Computed values

Compound	Space group	Theory	Density of states within about 0.2 eV of the Fermi level [states/eV per atom]
SrMgZnAl2	Imm2	HSE06 hybrid DFT	0.356
copper palladium nickel germanide (CuPdNi2Ge2)	P4mm, No. 99	DFT-LDA	0.482